Simulation summary

## adsorbed SiI₂OCH₃ on Si-terminated NbSi₂(101̄2) carrying 11.7 pre-adsorbed O per nm², cell cross-section 1.53 nm^2
rev-vdW-DF2 results
remark: this method missed its lab check on clean surfaces; the surface itself rearranges; the layer rearranges into a lower form than its reference; may include a further rebuilding of the surface
formation energy relative to CH₄(g), H₂O(g), SiH₄(g), HI(g) and H₂(g): -2.94 eV